Relaxed structures from a DFT study of an O vacancy near the interface of Al2O3 on Ga-terminated GaAs(001)

They can include metastable forms and reference structures, such as a clean host or a free molecule. Learned potentials proposed many of the starting structures, and made any amorphous part.

A periodic cell (Al56As48Ga56H2O94, charge +2), relaxed in r2SCAN:
256
Lattice="11.3358 0 0 0 11.3358 0 -0.0466 0.1965 31.2178" pbc="T T T"
Ga 8.663 8.701 0.162
Ga 8.177 2.761 0.28
Ga 5.689 5.464 0.328
Ga 2.553 8.835 0.258
Ga 0.098 11.286 0.289
Ga 5.299 0.46 0.509
Ga 2.958 3.041 0.853
As 9.818 4.329 1.37
As 7.005 7.277 1.418
As 1.251 7.163 1.486
As 4.079 10.086 1.702
As 9.887 10.082 1.729
As 1.333 1.503 1.763
As 6.97 1.482 1.889
As 4.381 4.458 2.07
Ga 8.428 5.792 2.884
Ga 11.205 3.009 2.999
Ga 5.588 8.629 2.987
Ga 2.681 5.881 3.082
Ga 11.279 8.562 3.052
Ga 2.741 0.135 3.203
Ga 8.445 0.063 3.202
Ga 5.722 2.967 3.388
As 9.814 7.168 4.433
As 9.836 1.599 4.5
As 1.298 4.39 4.467
As 4.148 7.281 4.474
As 1.308 10.018 4.523
As 6.974 9.987 4.52
As 4.168 1.539 4.612
As 7.142 4.485 4.572
Ga 11.245 0.144 5.907
Ga 2.717 2.991 5.944
Ga 5.577 5.848 5.897
Ga 11.232 5.8 5.904
Ga 8.417 8.578 5.908
Ga 2.756 8.667 5.946
Ga 5.595 0.107 5.975
Ga 8.474 3.003 5.976
As 7.012 1.576 7.345
As 4.163 4.421 7.32
As 1.318 7.233 7.327
As 9.824 10.049 7.309
As 1.312 1.55 7.357
As 9.861 4.406 7.392
As 6.983 7.222 7.366
As 4.158 10.061 7.388
Ga 8.428 0.139 8.736
Ga 5.57 2.995 8.749
Ga 2.745 5.832 8.741
Ga 2.741 0.151 8.789
Ga 11.244 2.964 8.787
Ga 8.401 5.802 8.781
Ga 5.573 8.647 8.786
Ga 11.245 8.658 8.756
As 1.327 4.412 10.148
As 9.819 1.537 10.2
As 4.158 1.59 10.187
As 6.981 4.39 10.211
As 4.144 7.239 10.2
As 9.805 7.251 10.178
As 1.328 10.059 10.215
As 6.998 10.092 10.161
Ga 11.242 5.822 11.55
Ga 5.601 0.174 11.578
Ga 11.253 0.151 11.629
Ga 8.374 2.928 11.616
Ga 2.716 3.016 11.571
Ga 5.568 5.839 11.611
Ga 8.377 8.671 11.586
Ga 2.741 8.644 11.654
As 9.834 4.377 12.947
As 1.333 1.615 13.027
As 4.108 4.433 12.995
As 1.292 7.187 13.04
As 6.943 7.306 13.042
As 4.221 10.102 13.014
As 9.806 10.052 13.02
As 6.949 1.548 13.106
Ga 8.396 5.798 14.277
Ga 2.844 0.234 14.371
Ga 5.437 3.009 14.429
Ga 11.247 3.052 14.437
Ga 11.189 8.604 14.42
Ga 2.736 5.81 14.481
Ga 8.407 11.421 14.474
Ga 5.549 8.721 14.557
As 1.377 10.114 15.631
As 6.857 4.547 15.672
As 9.797 1.611 15.825
As 9.828 7.039 15.821
As 3.979 7.375 15.93
As 4.102 1.619 15.992
As 1.373 4.337 15.962
As 7.117 10.012 16.058
Ga 8.129 2.989 16.93
Ga 0.107 0.27 16.988
Ga 5.568 6.028 17.146
Ga 5.802 0.372 17.224
Ga 0.149 5.941 17.336
Ga 8.277 8.11 17.317
Ga 2.402 8.759 17.402
Ga 2.391 2.676 17.552
O 6.947 1.773 17.901
O 0.876 7.684 17.867
O 6.728 7.323 17.989
O 1.276 1.224 18.178
H 4.965 5.209 18.347
O 11.187 10.404 18.426
O 8.639 3.73 18.533
O 4.832 11.086 18.728
Al 11.124 8.701 18.818
O 11.299 5.012 18.93
O 9.473 8.027 18.867
O 2.903 3.737 19.006
O 4.325 8.095 18.972
O 2.355 9.931 19.09
Al 7.549 2.342 19.507
Al 1.136 11.273 19.523
Al 10.087 3.787 19.666
Al 6.088 7.671 19.652
Al 4.01 9.709 19.787
O 6.335 3.713 20.077
Al 5.269 0.63 20.16
O 9.186 2.188 20.224
Al 4.333 3.706 20.175
Al 1.482 4.645 20.165
O 1.981 6.495 20.185
O 6.973 0.68 20.33
Al 3.565 7.149 20.306
O 0.389 3.1 20.358
O 7.54 6.79 20.382
O 6.158 9.276 20.491
Al 9.037 7.642 20.595
O 0.083 8.54 20.59
Al 7.385 5.055 20.726
O 5.117 6.391 20.71
O 4.397 2.031 20.761
O 10.941 11.22 20.793
O 9.157 4.774 20.913
O 1.885 0.809 20.996
O 8.816 9.296 21.17
O 4.3 10.918 21.245
O 3.173 4.456 21.305
O 3.659 8.559 21.329
Al 7.41 10.439 21.27
Al 9.76 1.06 21.352
Al 0.75 7.014 21.409
Al 10.494 9.737 21.619
Al 0.916 2.137 21.693
O 0.44 5.25 21.653
Al 3.371 1.08 21.902
O 10.013 7.08 22.051
O 8.597 0.194 22.247
Al 4.947 9.379 22.344
O 6.741 5.124 22.412
Al 10.119 5.224 22.408
Al 5.431 6.356 22.491
O 10.758 1.819 22.613
O 2.154 2.659 22.849
O 6.465 10.339 22.859
O 1.225 7.59 23.031
O 6.045 7.897 23.045
Al 3.112 4.393 23.098
O 6.795 2.114 23.266
O 3.799 6.238 23.259
O 10.841 9.59 23.346
O 9.071 3.878 23.374
O 3.996 0.764 23.534
Al 7.282 3.826 23.494
O 4.669 3.649 23.62
Al 7.643 0.35 23.764
Al 10.823 7.6 23.819
O 3.75 9.308 23.769
Al 2.819 7.675 23.869
Al 9.861 2.428 24.015
O 10.735 5.812 24.029
Al 5.282 1.82 24.147
Al 7.168 8.814 24.122
O 1.486 0.659 24.319
Al 0.376 10.644 24.533
Al 1.569 2.553 24.649
O 8.253 10.17 24.554
Al 3.058 10.816 24.564
O 2.176 4.337 24.688
O 8.702 7.771 24.709
O 8.79 1.359 24.847
O 11.181 3.062 24.969
O 6.789 4.43 25.091
O 6.401 0.532 25.166
O 1.725 9.713 25.162
Al 5.053 4.169 25.3
Al 10.861 4.779 25.4
Al 9.45 9.338 25.511
O 2.304 7.129 25.558
O 10.988 8.129 25.59
O 6.124 9.013 25.635
O 4.835 2.493 25.749
O 10.551 10.744 25.837
O 3.949 11.294 26.06
O 4.15 5.27 26.202
Al 2.341 5.409 26.248
O 9.332 5.156 26.278
Al 1.318 8.416 26.273
Al 5.647 10.619 26.305
Al 7.764 1.158 26.38
O 2.065 2.267 26.425
Al 8.954 7.048 26.469
Al 3.704 1.622 26.689
Al 7.583 4.583 26.721
O 0.567 5.19 26.747
O 7.268 6.584 26.876
O 7.929 2.797 26.955
Al 6.119 7.884 26.963
O 8.769 8.865 27.104
O 6.644 0.191 27.606
Al 10.506 11.077 27.557
O 4.665 7.291 27.675
O 9.042 0.683 27.8
Al 0.842 2.257 27.78
O 6.049 4.444 27.756
O 2.084 8.977 27.801
O 5.004 9.716 27.888
O 0.683 0.518 28.02
O 10.656 3.143 27.987
Al 4.569 5.527 28.017
O 9.927 6.896 27.981
Al 10.416 5.166 28.078
O 2.785 5.26 28.177
O 4.362 1.643 28.295
Al 8.982 2.658 28.393
Al 3.713 8.558 28.46
O 10.983 9.659 28.469
O 8.556 4.509 28.692
Al 9.635 8.52 28.766
Al 4.916 11.279 28.766
Al 1.395 10.32 28.909
O 1.855 2.775 29.128
O 3.064 11.185 29.242
Al 7.713 11.47 29.225
Al 6.857 4.741 29.299
Al 1.785 4.608 29.481
Al 3.121 1.621 29.572
O 0.134 5.317 29.559
O 5.435 5.794 29.695
O 8.419 9.827 29.685
O 8.255 1.88 29.857
O 3.481 8.369 30.123
O 6.053 11.417 30.104
H 10.709 0.915 30.334
O 9.787 7.719 30.459
O 1.163 10.166 30.692
O 6.901 4.242 30.962
O 2.392 4.625 31.049
O 3.956 1.926 31.063
Ga 10.886 6.272 31.12

A periodic cell (Al56As48Ga56H2O94, charge +1, net moment 1 μB), relaxed in r2SCAN:
256
Lattice="11.3358 0 0 0 11.3358 0 -0.0466 0.1965 31.2178" pbc="T T T"
Ga 8.677 8.723 0.184
Ga 2.59 8.845 0.221
Ga 8.219 2.772 0.312
Ga 0.146 11.302 0.275
Ga 5.753 5.477 0.361
Ga 5.32 0.52 0.503
Ga 3.013 3.104 0.845
As 9.866 4.339 1.375
As 7.055 7.289 1.445
As 1.305 7.179 1.477
As 1.401 1.523 1.727
As 4.116 10.108 1.666
As 9.941 10.098 1.722
As 7.012 1.478 1.9
As 4.436 4.477 2.098
Ga 8.475 5.783 2.905
Ga 11.254 2.999 2.992
Ga 5.617 8.642 2.984
Ga 2.726 5.897 3.097
Ga -0.005 8.569 3.05
Ga 2.783 0.138 3.19
Ga 8.494 0.058 3.21
Ga 5.767 2.961 3.405
As 9.872 7.162 4.428
As 9.89 1.589 4.501
As 1.347 4.381 4.457
As 4.197 7.287 4.484
As 1.36 10.016 4.521
As 7.021 9.977 4.514
As 4.213 1.525 4.609
As 7.19 4.472 4.59
Ga 11.283 0.119 5.915
Ga 2.754 2.971 5.942
Ga 5.612 5.827 5.905
Ga 11.276 5.776 5.905
Ga 8.457 8.556 5.906
Ga 5.636 0.083 5.978
Ga 8.516 2.973 5.987
Ga 2.792 8.647 5.956
As 4.202 4.388 7.323
As 1.362 7.199 7.331
As 9.867 10.015 7.311
As 1.357 1.522 7.35
As 7.057 1.538 7.351
As 9.909 4.374 7.388
As 7.028 7.194 7.359
As 4.208 10.026 7.387
Ga 8.464 0.089 8.748
Ga 2.773 0.101 8.78
Ga 5.6 2.945 8.753
Ga 11.283 2.922 8.79
Ga 2.779 5.784 8.754
Ga 8.437 5.759 8.775
Ga 5.622 8.607 8.795
Ga 11.28 8.612 8.761
As 4.2 1.513 10.181
As 9.862 1.487 10.196
As 7.018 4.341 10.195
As 1.367 4.352 10.164
As 4.183 7.196 10.195
As 9.85 7.192 10.176
As 1.364 10.013 10.21
As 7.054 10.031 10.186
Ga 5.63 0.097 11.596
Ga 11.278 0.085 11.635
Ga 2.743 2.905 11.566
Ga 8.392 2.861 11.604
Ga 5.598 5.778 11.597
Ga 11.269 5.759 11.56
Ga 8.44 8.596 11.609
Ga 2.768 8.584 11.654
As 4.146 4.327 12.947
As 9.854 4.305 12.942
As 1.319 7.129 13.04
As 6.986 7.223 13.037
As 4.242 10.028 13.035
As 1.358 1.52 13.051
As 6.983 1.477 13.102
As 9.877 9.968 13.052
Ga 8.437 5.725 14.29
Ga 2.85 0.127 14.427
Ga 5.454 2.926 14.419
Ga 11.242 2.961 14.43
Ga 2.718 5.641 14.398
Ga 5.582 8.619 14.545
Ga 11.292 8.564 14.497
Ga 8.414 11.313 14.461
As 6.923 4.419 15.673
As 9.844 1.464 15.803
As 9.818 7.015 15.834
As 4.063 7.101 15.798
As 1.571 9.931 15.806
As 4.075 1.604 15.994
As 1.335 4.283 15.95
As 7.103 9.934 16.061
Ga 8.169 2.824 16.907
Ga 0.167 0.136 16.989
Ga 5.612 5.855 17.148
Ga 5.747 0.3 17.169
Ga 0.125 5.918 17.319
Ga 8.229 8.037 17.361
Ga 2.712 8.3 17.47
Ga 2.305 2.64 17.567
O 6.919 1.696 17.911
O 0.945 7.6 17.894
O 6.62 7.257 18.001
O 1.171 1.23 18.229
H 4.954 5.061 18.377
O 11.057 10.397 18.448
O 8.649 3.625 18.5
O 4.741 11.011 18.649
O 9.509 7.98 18.845
O 4.149 8.189 18.809
Al 11.207 8.692 18.815
O 11.26 4.988 18.929
O 2.782 3.749 19.02
O 2.126 10.008 19.338
Al 7.512 2.323 19.502
Al 0.997 11.324 19.596
Al 10.048 3.754 19.662
Al 5.9 7.625 19.653
Al 3.762 9.648 19.788
Al 5.228 0.575 20.024
Al 4.289 3.741 20.086
O 6.336 3.712 20.082
Al 1.379 4.681 20.126
O 6.916 0.618 20.32
O 9.105 2.206 20.315
O 1.824 6.534 20.282
O 7.48 6.789 20.32
O 0.319 3.116 20.413
Al 8.975 7.645 20.536
O 4.361 2.022 20.622
O -0.03 8.538 20.615
O 6.09 9.183 20.578
Al 7.395 5.068 20.694
O 5.069 6.376 20.811
O 10.87 11.242 20.823
O 9.161 4.785 20.874
Al 3.36 6.817 21.034
O 1.809 0.896 21.096
O 3.175 4.593 21.25
O 8.745 9.29 21.161
O 4.289 10.892 21.175
O 3.603 8.543 21.271
Al 7.336 10.405 21.256
Al 9.719 1.079 21.41
Al 0.55 7.025 21.468
Al 10.415 9.747 21.608
Al 3.405 1.003 21.747
Al 0.896 2.236 21.782
O 0.412 5.222 21.77
O 9.918 7.048 22.035
O 8.522 0.196 22.26
Al 4.912 9.288 22.268
O 6.915 5.147 22.406
Al 10.05 5.198 22.421
Al 5.415 6.139 22.632
O 10.748 1.787 22.683
O 2.07 2.917 22.925
O 3.309 6.557 22.898
O 6.423 10.259 22.894
Al 2.888 4.666 23.06
O 0.959 7.715 23.079
O 6.639 2.16 23.247
O 5.908 7.781 23.154
O 3.922 0.825 23.419
O 9.076 3.83 23.354
O 10.683 9.688 23.361
Al 7.303 3.805 23.47
O 4.679 4.644 23.503
O 3.651 9.413 23.689
Al 7.652 0.325 23.783
Al 10.579 7.63 23.834
Al 2.553 7.923 23.866
Al 9.877 2.446 24.065
O 10.631 5.835 24.067
Al 7.055 8.834 24.093
Al 5.292 1.585 24.191
O 1.443 0.722 24.337
Al 0.281 10.716 24.493
Al 2.971 10.899 24.488
O 8.729 7.803 24.629
O 8.172 10.181 24.62
Al 1.579 2.67 24.672
O 8.751 1.383 24.843
O 2.137 4.51 24.758
O 11.189 3.097 25.01
O 6.813 4.345 25.085
O 1.627 9.714 25.073
O 6.379 0.554 25.184
Al 5.051 4.371 25.196
O 4.584 2.674 25.384
Al 10.98 4.824 25.422
O 2.251 7.246 25.576
Al 9.358 9.355 25.561
O 10.856 8.126 25.686
O 6.105 9.044 25.659
O 10.494 10.752 25.856
O 3.945 11.434 25.919
O 4.208 5.405 26.241
O 9.436 5.104 26.314
Al 2.389 5.56 26.308
Al 1.226 8.498 26.315
Al 5.597 10.631 26.329
Al 7.805 1.171 26.422
O 2.053 2.348 26.419
Al 9.088 6.967 26.398
Al 3.702 1.747 26.585
Al 7.61 4.584 26.698
O 7.388 6.463 26.706
O 0.627 5.246 26.815
O 7.953 2.811 26.989
Al 6.551 7.956 26.973
O 8.482 8.748 27.106
O 6.691 0.212 27.582
Al 10.543 11.132 27.57
O 5.019 7.455 27.728
O 9.075 0.712 27.809
Al 0.867 2.322 27.793
O 6.098 4.489 27.775
O 2.129 9.074 27.763
O 4.861 9.939 27.843
O 0.716 0.566 28.016
O 10.678 3.166 28.02
Al 4.702 5.69 28.027
O 9.933 6.924 27.984
Al 10.438 5.181 28.11
O 4.4 1.761 28.174
O 2.878 5.519 28.213
Al 9.009 2.692 28.432
Al 3.809 8.608 28.38
O 10.954 9.643 28.369
O 8.611 4.526 28.743
Al 9.614 8.521 28.797
Al 4.883 11.412 28.776
Al 1.485 10.401 28.901
O 1.922 2.935 29.06
Al 7.723 11.499 29.232
Al 6.905 4.75 29.326
O 3.062 11.384 29.265
Al 3.191 1.813 29.524
Al 1.861 4.764 29.462
O 0.182 5.382 29.562
O 5.522 5.845 29.725
O 8.428 9.849 29.67
O 8.283 1.888 29.872
O 3.507 8.461 30.038
O 6.059 11.492 30.077
H 10.753 0.921 30.311
O 9.794 7.743 30.465
O 1.18 10.163 30.644
O 4.058 2.052 31.006
O 6.923 4.227 30.98
O 2.485 4.691 31.023
Ga 10.913 6.302 31.14

A periodic cell (Al56As48Ga56H2O94, charge +2), relaxed in HSE06:
256
Lattice="11.3358 0 0 0 11.3358 0 -0.0466 0.1965 31.2178" pbc="T T T"
Ga 8.693 8.729 0.16
Ga 2.578 8.836 0.216
Ga 8.16 2.796 0.29
Ga 5.72 5.532 0.327
Ga 0.132 11.307 0.276
Ga 5.28 0.536 0.525
Ga 2.983 3.159 0.777
As 9.819 4.368 1.349
As 7.032 7.325 1.431
As 1.263 7.189 1.477
As 1.365 1.582 1.706
As 4.073 10.121 1.68
As 9.905 10.122 1.727
As 6.965 1.523 1.912
As 4.385 4.53 2.065
Ga 8.439 5.823 2.882
Ga 11.208 3.039 2.972
Ga 11.285 8.589 3.044
Ga 5.589 8.672 2.978
Ga 2.674 5.921 3.094
Ga 8.45 0.087 3.202
Ga 2.735 0.183 3.172
Ga 5.702 3.008 3.389
As 9.823 7.19 4.43
As 9.845 1.627 4.488
As 1.295 4.409 4.461
As 4.151 7.318 4.471
As 6.977 10.01 4.519
As 1.311 10.055 4.504
As 4.162 1.562 4.605
As 7.141 4.515 4.566
Ga 11.241 0.161 5.901
Ga 2.706 3.004 5.941
Ga 11.23 5.814 5.903
Ga 5.571 5.87 5.893
Ga 8.414 8.589 5.905
Ga 2.751 8.698 5.939
Ga 5.591 0.126 5.968
Ga 8.47 3.02 5.965
As 7.011 1.587 7.339
As 4.158 4.43 7.314
As 1.318 7.247 7.319
As 9.821 10.058 7.304
As 1.308 1.559 7.358
As 9.858 4.415 7.389
As 6.98 7.232 7.367
As 4.157 10.077 7.387
Ga 8.418 0.137 8.733
Ga 5.56 2.995 8.745
Ga 2.736 5.836 8.737
Ga 2.733 0.156 8.791
Ga 11.234 2.965 8.787
Ga 8.391 5.8 8.78
Ga 5.563 8.65 8.785
Ga 11.235 8.657 8.753
As 9.811 1.53 10.198
As 4.153 1.586 10.193
As 1.318 4.409 10.151
As 6.97 4.384 10.21
As 4.136 7.234 10.198
As 9.798 7.242 10.179
As 1.323 10.052 10.211
As 6.991 10.084 10.164
Ga 11.244 0.135 11.623
Ga 5.589 0.156 11.585
Ga 8.357 2.911 11.612
Ga 2.707 3.008 11.577
Ga 5.554 5.827 11.612
Ga 11.226 5.806 11.559
Ga 8.359 8.646 11.588
Ga 2.725 8.626 11.653
As 1.322 1.594 13.025
As 4.097 4.427 13.008
As 9.806 4.359 12.953
As 9.802 10.02 13.007
As 4.209 10.067 13.018
As 6.942 1.528 13.109
As 1.281 7.168 13.05
As 6.928 7.277 13.057
Ga 8.368 5.763 14.308
Ga 2.825 0.198 14.366
Ga 5.429 2.99 14.429
Ga 11.22 3.021 14.426
Ga 11.163 8.572 14.429
Ga 2.715 5.79 14.503
Ga 8.401 11.376 14.456
Ga 5.523 8.679 14.572
As 1.363 10.069 15.632
As 6.834 4.504 15.722
As 9.792 1.553 15.814
As 9.808 7.003 15.843
As 4.097 1.585 15.967
As 1.338 4.3 15.954
As 3.959 7.336 15.987
As 7.116 9.961 16.039
Ga 8.132 2.92 16.936
Ga 0.115 0.233 17
Ga 5.818 0.338 17.176
Ga 5.535 5.98 17.222
Ga 8.233 8.06 17.338
Ga 0.141 5.905 17.361
Ga 2.365 8.722 17.423
Ga 2.385 2.639 17.513
O 6.937 1.728 17.929
O 0.846 7.651 17.879
O 6.709 7.249 18.024
O 1.294 1.185 18.177
O 8.72 3.599 18.533
H 4.969 5.147 18.478
O 11.233 10.373 18.455
O 4.843 11.034 18.658
Al 11.105 8.673 18.827
O 2.893 3.719 18.925
O 9.453 8.022 18.857
O -0.013 4.987 18.97
O 4.318 7.867 19.112
O 2.433 9.891 19.051
Al 7.58 2.308 19.528
Al 1.19 11.23 19.514
Al 10.118 3.726 19.702
Al 6.067 7.565 19.72
Al 4.125 9.589 19.707
Al 5.295 0.629 20.045
Al 4.339 3.726 20.054
O 6.391 3.702 20.067
Al 1.483 4.652 20.171
O 6.976 0.618 20.34
O 9.167 2.166 20.34
O 1.947 6.525 20.284
O 6.161 9.265 20.288
O 0.397 3.078 20.404
O 7.572 6.744 20.378
O 4.41 2.043 20.633
Al 3.569 7.066 20.626
Al 9.05 7.617 20.582
O 0.033 8.51 20.595
Al 7.441 5.022 20.763
O 10.914 11.196 20.822
O 9.219 4.747 20.905
O 1.898 0.787 21.017
O 5.192 6.42 21
O 3.152 4.455 21.183
O 8.806 9.257 21.184
O 4.356 10.974 21.189
O 3.616 8.677 21.313
Al 7.339 10.306 21.256
Al 9.708 0.984 21.422
Al 0.669 6.992 21.465
Al 10.485 9.704 21.635
Al 0.907 2.094 21.728
Al 3.424 1.132 21.819
O 0.499 5.198 21.769
O 10.009 7.021 22.035
O 8.472 11.469 22.29
O 6.937 5.046 22.44
Al 10.125 5.171 22.43
Al 4.649 9.613 22.36
O 10.768 1.705 22.676
O 2.168 2.733 22.846
Al 5.371 6.008 22.777
O 6.37 9.775 22.816
Al 2.951 4.601 22.971
O 3.435 6.449 22.951
O 1.038 7.684 23.067
O 6.699 2.015 23.329
O 4.027 0.694 23.439
O 9.121 3.773 23.364
O 4.703 4.381 23.392
O 10.768 9.689 23.37
Al 7.342 3.696 23.474
Al 2.635 7.777 23.824
O 3.619 9.358 23.779
Al 7.786 0.348 23.892
Al 10.676 7.574 23.889
O 5.963 7.171 24.035
Al 9.949 2.411 24.071
O 10.684 5.783 24.059
Al 7.077 8.696 24.219
O 1.507 0.706 24.314
Al 5.348 1.459 24.315
Al 0.349 10.699 24.531
O 8.193 10.101 24.567
Al 3 10.88 24.592
Al 1.641 2.618 24.654
O 2.318 4.387 24.72
O 8.8 7.76 24.688
O 8.835 1.382 24.92
O 11.256 3.112 24.973
Al 5.03 4.247 25.098
O 6.787 4.188 25.065
O 1.694 9.796 25.209
O 6.475 0.444 25.256
O 4.591 2.591 25.442
Al 10.862 4.807 25.461
O 2.316 7.215 25.541
Al 9.474 9.34 25.509
O 11.021 8.18 25.602
O 6.039 8.954 25.691
O 10.52 10.794 25.833
O 4.439 5.597 25.984
Al 5.627 7.183 25.963
O 4.042 11.406 25.951
Al 2.4 5.514 26.208
O 9.337 5.101 26.341
Al 1.308 8.481 26.303
O 2.055 2.286 26.421
Al 7.819 1.137 26.5
Al 8.804 7.071 26.502
Al 5.688 10.485 26.474
Al 3.697 1.68 26.643
O 7.16 6.422 26.566
Al 7.536 4.548 26.654
O 0.627 5.253 26.737
O 7.908 2.79 27.034
O 8.802 8.878 27.083
O 4.684 7.377 27.536
Al 10.512 11.077 27.566
O 6.706 0.178 27.655
O 9.085 0.715 27.842
Al 0.821 2.276 27.761
O 6.046 4.458 27.79
O 2.098 9.027 27.811
O 4.817 9.924 27.935
O 0.678 0.54 28.008
O 10.65 3.17 27.984
O 2.93 5.237 28
O 9.781 6.881 28.006
Al 10.339 5.175 28.107
Al 4.691 5.673 28.062
O 4.36 1.722 28.237
Al 8.992 2.674 28.45
Al 3.776 8.592 28.408
O 10.991 9.661 28.461
Al 9.607 8.546 28.748
O 8.598 4.499 28.799
Al 4.825 11.38 28.849
Al 1.408 10.361 28.919
O 1.842 2.867 29.063
Al 1.835 4.692 29.339
Al 6.891 4.771 29.312
O 3.002 11.348 29.309
Al 7.694 11.479 29.271
Al 3.118 1.768 29.547
O 0.183 5.393 29.504
O 5.53 5.915 29.689
O 8.428 9.859 29.707
O 8.265 1.881 29.9
O 3.491 8.379 30.069
O 6.027 11.489 30.127
H 10.742 0.928 30.311
O 9.811 7.755 30.453
O 1.165 10.156 30.69
O 2.566 4.705 30.857
O 3.991 2.031 31.025
O 6.863 4.26 30.969
Ga 10.911 6.314 31.09
